Simulation summary

Q: What does r2SCAN+rVV10 give for rhombohedral ordered CaSe$_{0.5}$S$_{0.5}$ in #166?
A: The calculated energy gap is 2.4 eV.

Q: What does DFT-r2SCAN give for monoclinic MgN$_{2}$W in #11?
A: The compression modulus is 246 GPa.

Q: What does DFT-r2SCAN give for rhombohedral tellurium hexafluoride (TeF$_{6}$) in #148?
A: The high-frequency dielectric constant ε$_{∞}$ (r2SCAN) is 2.02.

Task: estimate the DFT-PBEsol result for cubic C$_{3}$Hf$_{4}$O in #221.
Answer: total magnetic moment per atom 0.0 μB per atom

Task: estimate the DFT-r2SCAN result for monoclinic Al$_{2}$CoGaO$_{6}$ in #8.
Answer: crystallographic density D$_{x}$ 4.83 g/cm3, E$_{hull}$ (compound itself excluded from the hull) 52 meV atom⁻¹ and cohesive energy 5.63 eV per atom

Task: estimate the DFT-r2SCAN result for LiMgZrTaN4 in C2.
Answer: crystallographic density D$_{x}$ 6.87 g/cm3, E$_{hull}$ (compound itself excluded from the hull) 18 meV atom⁻¹ and cohesive energy 5.95 eV per atom

Q: What does G0W0 from r2SCAN give for Li3Ba3CaLuHfO9 in C2221?
A: The calculated E$_{g}$ (G0W0) is 5.26 eV.

Q: What does r2SCAN+rVV10 give for orthorhombic ordered Rb$_{0.5}$K$_{0.5}$HgF$_{3}$ in #26?
A: The crystallographic density D$_{x}$ is 6.11 g/cm3, the E$_{hull}$ (compound itself excluded from the hull) is 8 meV atom⁻¹ and the cohesive energy is 3.06 eV per atom.